Simulation summary

Within rev-vdW-DF2, IrAlF₆ (iridium aluminum fluoride) [R3̄] is found to have a computed direct band gap of 2.218 eV.